Calculated properties

Formula & System & Functional & Remark & Result \\
\hline
clean (111) facet of Cu & reaction imidazole → C3H3N2* + H* (by C-H scission), 0.88 nm² periodic slab, gas held at 10 Pa & transition-state theory on optB88-vdW//r²SCAN+rVV10 & r2SCAN+rVV10 missed its lab check on sticking probabilities & Arrhenius activation energy of the reaction from the adsorbed state (250 °C) 1.12 eV; log10 of the rate constant of the reaction from the adsorbed state in s⁻¹ (250 °C) 1.7; log10 of the reverse rate constant in s⁻¹ (250 °C) 4.3; log10 of the reaction probability per collision (250 °C) -7.5 \\
amorphous SiO2 with 4.1 OH per nm² & reaction [C2H3O2]* + Hf(MeCp)2Me2 → Me* + [C2H3O2]Hf(MeCp)2Me (Hf(MeCp)2Me2 = dimethylbis(methylcyclopentadienyl)hafnium) at a full inhibitor layer of acetic acid (bound by AcOH + OH* → C2H3O2* + H2O; 3.4 per nm²), 1.45 nm² cell, gas at 10 Pa & transition-state theory on ωB97M-V//r²SCAN+rVV10 & not checked against measurements; an unconfirmed saddle; one patch of a glass that a learned potential made; the slab has a lower form; with estimated vibrations & Arrhenius activation energy of the reaction from the adsorbed state (250 °C) 1.43 eV; log10 of the rate constant of the reaction from the adsorbed state in s⁻¹ (250 °C) -1.4; log10 of the reverse rate constant in s⁻¹ (250 °C) -6.0; log10 of the reaction probability per collision (250 °C) -11.4 \\
bare Ru(0001) & reaction [C6H5N]H* + Hf(OtBu)4 → [C6H5N]Hf(OtBu)3* + tBuOH (Hf(OtBu)4 = tetrakis(tert-butoxo)hafnium) at a full inhibitor layer of aniline (bound by aniline → C6H6N* + ½ H2; 1.9 per nm²), 1.57 nm² cell, gas at 10 Pa & transition-state theory on r²SCAN+rVV10 & not checked against measurements; with estimated vibrations & Arrhenius activation energy of the reaction from the adsorbed state (250 °C) 0.69 eV; log10 of the prefactor of the reaction from the adsorbed state in s⁻¹ (250 °C) 13.1; log10 of the rate constant of the reaction from the adsorbed state in s⁻¹ (250 °C) 6.4; log10 of the reverse rate constant in s⁻¹ (250 °C) 7.9; Arrhenius activation energy of desorption of the gaseous product (250 °C) 0.89 eV; log10 of the prefactor of desorption of the gaseous product in s⁻¹ (250 °C) 14.4 \\
a-Si₃N₄ surface bearing 4.3 NH₂ groups and 4.3 NH groups per nm² & reaction N-H* + Ru(C6H6)(chd) → N-Ru(C6H6)(chd·H)* (Ru(C6H6)(chd) = (benzene)(1,3-cyclohexadiene)ruthenium) at a full inhibitor layer of acetic acid (bound by AcOH + NH2* → C2H3O2* + NH3; 4.3 per nm²), 1.16 nm² periodic slab, gas held at 10 Pa & transition-state theory on HSE06-D3(BJ)//r²SCAN+rVV10 & not checked against measurements; a spectator ligand has slipped on or left its metal; its edge-sharing tetrahedra may be unusually reactive; one patch of a glass that a learned potential made; the slab has a lower form; with estimated vibrations & Arrhenius activation energy of the reaction from the adsorbed state (250 °C) 2.24 eV; log10 of the rate constant of the reaction from the adsorbed state in s⁻¹ (250 °C) -8.3; log10 of the reverse rate constant in s⁻¹ (250 °C) 10.1; log10 of the forward rate per site in s⁻¹, ignoring the reverse reaction (250 °C) -14.9 \\
a-WO₃ with 4.1 OH/nm² (W native oxide model) & reaction OH* + H2 → H* + H2O, 1.46 nm² periodic slab, gas held at 10 Pa & transition-state theory on rev-vdW-DF2//r²SCAN+rVV10 & r2SCAN+rVV10 missed its lab check on barriers; an upper limit; from a constrained structure, not a true saddle; one patch of a glass that a learned potential made; with estimated vibrations & Arrhenius activation energy of the reaction from the adsorbed state (250 °C) 1.62 eV; log10 of the rate constant of the reaction from the adsorbed state in s⁻¹ (250 °C) -3.4; log10 of the reaction probability per collision (250 °C) -16.7 \\
amorphous HfO2 with 6.7 OH per nm² & reaction O-H* + Hf(MeCp)2Me2 → O-Hf(MeCp)2Me* + CH4 (Hf(MeCp)2Me2 = dimethylbis(methylcyclopentadienyl)hafnium) at a full inhibitor layer of (dimethylamino)trimethylsilane (bound by SiMe3(NMe2) + H* → SiC3H9* + C2H7N; 2.5 per nm²), less one molecule per cell,, 1.19 nm² cell, gas at 10 Pa & transition-state theory on HSE06-D3(BJ)//r²SCAN+rVV10 & not checked against measurements; one patch of a glass that a learned potential made; with estimated vibrations & Arrhenius activation energy of the reaction from the adsorbed state (250 °C) 1.46 eV; log10 of the rate constant of the reaction from the adsorbed state in s⁻¹ (250 °C) -2.5; log10 of the reaction probability per collision (250 °C) -9.5 \\
amorphous TiO₂ with 4.1×10¹⁴ OH/cm² & reaction O-H* + MoO2Br2 → O-MoO2Br* + HBr, 1.46 nm² periodic slab, gas held at 10 Pa & transition-state theory on optB88-vdW//r²SCAN+rVV10 & r2SCAN+rVV10 missed its lab check on sticking probabilities; a higher saddle may lie on the way; a lower path may exist; one patch of a glass that a learned potential made & Arrhenius activation energy of the reaction from the adsorbed state (250 °C) 0.34 eV; log10 of the rate constant of the reaction from the adsorbed state in s⁻¹ (250 °C) 10.1; log10 of the reverse rate constant in s⁻¹ (250 °C) 10.5; log10 of the reaction probability per collision (250 °C) 0.0 \\
hydroxylated monoclinic ZrO2(-111), with 4.5 bridging OH per nm², carrying the product of Mo(CO)6 → Mo(CO)5* + CO & reaction Mo(CO)5* + H2 → Mo(CO)5(H2) (which leaves the surface), 1.33 nm² periodic slab, gas held at 10 Pa & transition-state theory on optB88-vdW//r²SCAN+rVV10 & not checked against measurements & Arrhenius activation energy of the reaction from the adsorbed state (250 °C) 0.98 eV; log10 of the rate constant of the reaction from the adsorbed state in s⁻¹ (250 °C) 3.1; log10 of the reverse rate constant in s⁻¹ (250 °C) 10.5; Arrhenius activation energy of desorption of the gaseous product (250 °C) 0.62 eV; log10 of the rate constant of desorption of the gaseous product in s⁻¹ (250 °C) 12.2; log10 of the reaction probability per collision (250 °C) -10.1 \\
TiN(111) covered by a complete O layer continuing the N sublattice, with H on one third of the O atoms & reaction O-H* + MoOCl4 → O-MoOCl3* + HCl, 0.93 nm² periodic slab, gas held at 10 Pa & transition-state theory on r²SCAN+rVV10 & this method missed its lab check on sticking probabilities; a lower path may exist; includes a rearrangement of the surface; with estimated vibrations & Arrhenius activation energy of the reaction from the adsorbed state (250 °C) 0.53 eV; log10 of the prefactor of the reaction from the adsorbed state in s⁻¹ (250 °C) 13.9; log10 of the rate constant of the reaction from the adsorbed state in s⁻¹ (250 °C) 8.7 \\
clean (110) facet of W & reaction HfCp(NMe2)3 → C11H22HfN3* + H* (by C-H scission; HfCp(NMe2)3 = (cyclopentadienyl)tris(dimethylamido)hafnium) at a full inhibitor layer of trimethoxy(phenyl)silane (bound by SiPh(OMe)3 → SiC9H13O3* + ½ H2; 1.3 per nm²), less one molecule per cell,, 1.48 nm² periodic slab, gas held at 10 Pa & transition-state theory on rev-vdW-DF2//r²SCAN+rVV10 & not checked against measurements; an unconfirmed saddle; with estimated vibrations & Arrhenius activation energy of the reaction from the adsorbed state (250 °C) 0.40 eV; log10 of the rate constant of the reaction from the adsorbed state in s⁻¹ (250 °C) 9.2; log10 of the reaction probability per collision (250 °C) -0.6 \\
amorphous Al2O3 with 7.2 OH per nm² & reaction O-H* + MoOCl4 → O-MoOCl3* + HCl at a full inhibitor layer of (dimethylamino)trimethylsilane (bound by SiMe3(NMe2) + H* → SiC3H9* + C2H7N; 2.7 per nm²), less one molecule per cell,, 1.11 nm² cell, gas at 10 Pa & transition-state theory on optB88-vdW//r²SCAN+rVV10 & not checked against measurements; one patch of a glass that a learned potential made; the slab has a lower form; with estimated vibrations & Arrhenius activation energy of the reaction from the adsorbed state (400 °C) 0.05 eV; log10 of the rate constant of the reaction from the adsorbed state in s⁻¹ (400 °C) 11.8; log10 of the reverse rate constant in s⁻¹ (400 °C) 6.8; log10 of the rate constant of desorption of the gaseous product in s⁻¹ (400 °C) 13.1; log10 of the reaction probability per collision (400 °C) 0.0 \\
bare cubic TaN(100), distorted & reaction HfI4 → HfI3* + I*, 1.54 nm² periodic slab, gas held at 10 Pa & transition-state theory on r²SCAN+rVV10 & this method missed its lab check on sticking probabilities; its electronic state is in doubt; the ideal slab's distortion is peculiar to this cell & Arrhenius activation energy of the reaction from the adsorbed state (250 °C) 0.67 eV; log10 of the prefactor of the reaction from the adsorbed state in s⁻¹ (250 °C) 12.9; log10 of the rate constant of the reaction from the adsorbed state in s⁻¹ (250 °C) 6.4 \\
Si(100)-(2×1), with one H on each dimer atom & reaction Mo(CO)6 → Mo(CO)5* + CO, 1.18 nm² cell, gas at 10 Pa & transition-state theory on HSE06-D3(BJ)//r²SCAN+rVV10 & r2SCAN+rVV10 missed its lab check on sticking probabilities & Arrhenius activation energy of the reaction from the adsorbed state (250 °C) 1.37 eV; log10 of the rate constant of the reaction from the adsorbed state in s⁻¹ (250 °C) 0.4; log10 of the reverse rate constant in s⁻¹ (250 °C) 4.4; log10 of the reaction probability per collision (250 °C) -12.1 \\
amorphous Ta2O5 with 4.7 OH per nm² & reaction O-[C3H9Si]* + MoO2Cl2 → O-MoOCl2(O[C3H9Si])* at a full inhibitor layer of (dimethylamino)trimethylsilane (bound by SiMe3(NMe2) + H* → SiC3H9* + C2H7N; 3.9 per nm²), 1.27 nm² cell, gas at 10 Pa & transition-state theory on ωB97M-V//r²SCAN+rVV10 & not checked against measurements; one patch of a glass that a learned potential made; the slab has a lower form; with estimated vibrations & Arrhenius activation energy of the reaction from the adsorbed state (400 °C) 2.22 eV; log10 of the rate constant of the reaction from the adsorbed state in s⁻¹ (400 °C) -5.8; log10 of the reverse rate constant in s⁻¹ (400 °C) 1.5; log10 of the forward rate per site in s⁻¹, ignoring the reverse reaction (400 °C) -15.9 \\
AlN(0001) surface terminated by NH₂ on three quarters of the top Al and by NH₃ on the remaining quarter & reaction N-H* + MoO2Br2 → N-MoO2Br* + HBr, 1.00 nm² periodic slab, gas held at 10 Pa & transition-state theory on ωB97M-V//r²SCAN+rVV10 & r2SCAN+rVV10 missed its lab check on sticking probabilities; includes a surface proton's move; the polar slab has an unscreened field & Arrhenius activation energy of the reaction from the adsorbed state (250 °C) 0.47 eV; log10 of the rate constant of the reaction from the adsorbed state in s⁻¹ (250 °C) 9.2 \\
OH-terminated a-MoO₃ (4.1 OH/nm²) as a model for molybdenum native oxide & reaction O-H* + MoCl5 → O-MoCl4* + HCl at a full inhibitor layer of aniline (bound by aniline + OH* → C6H6N* + H2O; 2.7 per nm²), 1.46 nm² periodic slab, gas held at 10 Pa & transition-state theory on r²SCAN+rVV10 & not checked against measurements; a higher saddle may lie on the way; a structure isn't fully relaxed; from a constrained structure, not a true saddle; one patch of a glass that a learned potential made; with estimated vibrations & Arrhenius activation energy of the reaction from the adsorbed state (400 °C) 0.61 eV; log10 of the prefactor of the reaction from the adsorbed state in s⁻¹ (400 °C) 13.2; log10 of the rate constant of the reaction from the adsorbed state in s⁻¹ (400 °C) 8.6; log10 of the reverse rate constant in s⁻¹ (400 °C) 9.4; log10 of the reaction probability per collision (400 °C) -1.1 \\
clean (110) facet of Mo & reaction AlMe3 → C3H8Al* + H* (by C-H scission; AlMe3 = trimethylaluminium), 1.12 nm² periodic slab, gas held at 10 Pa & transition-state theory on optB88-vdW//r²SCAN+rVV10 & r2SCAN+rVV10 missed its lab check on sticking probabilities; a lower path may exist; a lower, reacted state exists; with estimated vibrations & Arrhenius activation energy of the reaction from the adsorbed state (250 °C) 0.51 eV; log10 of the rate constant of the reaction from the adsorbed state in s⁻¹ (250 °C) 8.7; log10 of the reverse rate constant in s⁻¹ (250 °C) -0.8; log10 of the reaction probability per collision (250 °C) 0.0 \\
Cu2O(100) with 5.6 bridging OH per nm² (a model of copper's native oxide) & reaction O-H* + Mo(MeCp)(CO)2(NO) → O-Mo(CO)2(NO)* + MeCpH (Mo(MeCp)(CO)2(NO) = dicarbonyl(methylcyclopentadienyl)(nitrosyl)molybdenum), 1.43 nm² cell, gas at 10 Pa & transition-state theory on HSE06-D3(BJ)//r²SCAN+rVV10 & r2SCAN+rVV10 missed its lab check on sticking probabilities & Arrhenius activation energy of the reaction from the adsorbed state (250 °C) 1.26 eV; log10 of the rate constant of the reaction from the adsorbed state in s⁻¹ (250 °C) 0.2; log10 of the reverse rate constant in s⁻¹ (250 °C) 10.1; log10 of the reaction probability per collision (250 °C) -8.9 \\